Calculated properties

Within DFT-r2SCAN, Re3Co (P6_3/mmc) is found to have a density of 18.93 g/cm³, an energy above competing phases of -9 meV/atom, a cohesive energy of 6.85 eV/atom and a states at Fermi level of 0.68 per eV per atom.
TlInS2-III was studied in DFT-r2SCAN, where its density equals 6.59 g/cm³, its energy above competing phases equals -21 meV/atom and its cohesive energy equals 3.30 eV/atom.
La2Ni3Zn (R-3m) was studied in DFT-r2SCAN, where its density equals 8.28 g/cm³, its energy above competing phases equals 109 meV/atom, its cohesive energy equals 4.10 eV/atom and its states at Fermi level equals 1.00 per eV per atom.
orthorhombic ZnSnN2 (Pna21) was studied in r²SCAN+rVV10, where its density equals 6.59 g/cm³, its energy above competing phases equals -107 meV/atom and its cohesive energy equals 3.84 eV/atom.
Within r²SCAN+rVV10, Zr3O2 (R-3m) is found to have a density of 7.08 g/cm³, an energy above competing phases of 238 meV/atom, a cohesive energy of 6.90 eV/atom and a states at Fermi level of 0.41 per eV per atom.
Zr7TiMo16O64 (C2/m) was studied in rev-vdW-DF2, where its density equals 3.77 g/cm³ and its energy above competing phases equals 16 meV/atom.
BaZn2(AsO4)2 (P2_1/c) was studied in r²SCAN+rVV10, where its density equals 5.36 g/cm³, its energy above competing phases equals -25 meV/atom and its cohesive energy equals 4.59 eV/atom.
Sr8Cu15AuO16 (C2/m) (spin-paired calculation) was studied in DFT-HSE06, where its density equals 5.84 g/cm³.
Bi3Cd5O12 (R-3) was studied in DFT-r2SCAN, where its density equals 7.83 g/cm³, its energy above competing phases equals 74 meV/atom, its cohesive energy equals 3.38 eV/atom and its states at Fermi level equals 0.13 per eV per atom.
zincblende BeS was studied in DFT-r2SCAN, where its density equals 2.36 g/cm³, its energy above competing phases equals -1222 meV/atom and its cohesive energy equals 4.60 eV/atom. Measurements on BeS (F-43m) find a density of 2.36 g/cm³ (cubic, 298 K) and a cohesive energy of 824 kJ/mol (heats of formation).
Ag7Sn (P-6m2) was studied in r²SCAN+rVV10, where its density equals 10.29 g/cm³, its energy above competing phases equals 1 meV/atom, its cohesive energy equals 3.21 eV/atom and its states at Fermi level equals 0.25 per eV per atom.
Within DFT-r2SCAN, Li2TiN2 (P-3m1) is found to have a density of 3.41 g/cm³, an energy above competing phases of 22 meV/atom and a cohesive energy of 4.71 eV/atom.
SbTeSe (C2/m) was studied in optB86b-vdW, where its density equals 6.04 g/cm³, its energy above competing phases equals 66 meV/atom and its states at Fermi level equals 0.24 per eV per atom.
Within r²SCAN+U, Na3CrF6 (P21/c) is found to have a density of 3.21 g/cm³ and an energy above competing phases of -40 meV/atom.
C14 Laves phase MgZn2 was studied in DFT-r2SCAN, where its density equals 5.31 g/cm³, its energy above competing phases equals -21 meV/atom, its cohesive energy equals 1.71 eV/atom and its states at Fermi level equals 0.22 per eV per atom. In experiments on MgZn2 (η', distorted Ni2In (B8_2) type, P21/m), the density is 4.34 g/cm³ (density from lattice constants, precipitate in Al-Zn-Mg alloy, electron diffraction).
Within DFT-r2SCAN, AuPN2 (Fdd2) is found to have a density of 9.41 g/cm³ and a cohesive energy of 3.95 eV/atom.
Within DFT-r2SCAN, β-K2SO4-type Tl2SeO4 is found to have a density of 6.92 g/cm³, an energy above competing phases of -53 meV/atom and a cohesive energy of 3.49 eV/atom. When it is measured, the density is 6.875 g/cm³.
Within HSEsol, MnSc7In8Se16 (C2/m) is found to have a density of 5.45 g/cm³ and an energy above competing phases of 69 meV/atom.
orthorhombic SiS2 (Ibam) was studied in DFT-r2SCAN, where its density equals 1.92 g/cm³ and its cohesive energy equals 4.28 eV/atom. When it is measured, the density is 2.02 g/cm³ (orthorhombic) and the cohesive energy is 4.21 eV per atom (heats of formation).
Gd4O4Se3 (Amm2) was studied in DFT-r2SCAN, where its density equals 7.52 g/cm³, its energy above competing phases equals -8 meV/atom and its cohesive energy equals 6.23 eV/atom. In experiments on Gd4O4Se3 (phase not stated), the density is 7.35 g/cm³ (directly measured density).
Y4ZnSi3 (Pmm2) was studied in DFT-r2SCAN, where its density equals 4.70 g/cm³, its energy above competing phases equals 4 meV/atom, its cohesive energy equals 4.79 eV/atom and its states at Fermi level equals 0.43 per eV per atom.
Within r²SCAN+D4, Hf2PSe2 (R-3m) is found to have a density of 8.17 g/cm³, an energy above competing phases of 16 meV/atom and a states at Fermi level of 0.25 per eV per atom.
CsLaCdS3 (Cmcm) was studied in r²SCAN+rVV10, where its density equals 4.36 g/cm³, its energy above competing phases equals 6 meV/atom and its cohesive energy equals 4.32 eV/atom.
Cd2ZnSe3 (Imm2) was studied in DFT-r2SCAN, where its density equals 5.48 g/cm³, its energy above competing phases equals 9 meV/atom and its cohesive energy equals 2.65 eV/atom.